Simulation summary

LAK on r²SCAN geometries gives a Ga atom (neighbours O at 1.84, 1.86, 1.88 and 1.88 Å; nearest metal In at 3.06 Å; 2.42 Å from the defect) at an O vacancy holding two H (charge +1; as two H on metals; the missing O was bonded to 2 In, 1 Ga and 1 Zn; nearest metals Ga at 1.7 Å, Zn at 2.0 Å, In at 2.6 Å, In at 2.9 Å and Ga at 3.1 Å) in low-density amorphous InGaZnO4 (5.53 g/cm³) (remark: a learned potential made the glass; the structure isn't a minimum in HSE06; this form is never the stable one in HSE06) a s-projected atomic spin population (PAW sphere) of -0.004 electrons, a p spin population ρp inside the atom's PAW sphere of -0.006 electrons and a d contribution to the atomic spin moment inside the PAW sphere of 0.000 electrons.